Simulation summary

r2SCAN run on BaSrLuAsO₆ (F4̄3m, cubic) (remark: doubtful: the cell and its end members may not have kept one structure) finished: energy of mixing ΔE_mix (reference states: Ba₂LuAsO₆ and Sr₂LuAsO₆, both in space group Fm3̄m) = 6.101 meV per atom